Simulation summary

We ran hybrid DFT (HSE06) on the (11-20) CoAu2AgIn surface (P3m1) (8.7 Å thick) and found that its computed band gap is 0.00 eV.
We ran HSE12s on Ca5Pb3 (P63/mcm) and found that its computed band gap is 0.00 eV.
When TiPd2 (I4/mmm) is calculated with hybrid DFT (HSE06), the computed band gap is 0.00 eV.
When the (110) Y2ZnIn surface (P4/mmm) (7.6 Å thick) is calculated with DFT (LDA), the computed band gap is 0.00 eV.